Computed values

When rock-salt AgCl (+3% [001]/[110] shear strain) is calculated with MACE-MPA-0+D3(BJ) (machine-learned potential), the strain-induced change in total energy is 0.252 meV/atom and the shear component of the stress tensor is 0.128 GPa.

When rhombohedral mercury tin nitride HgSnN2 [No. 160] (under uniaxial strain of -1.2% in the [11-20] direction) is calculated with PET-MAD-S 1.6 (machine-learned potential), the strain-induced change in total energy is 0.548 meV/atom and the uniaxial normal stress (compression negative) is -0.970 GPa.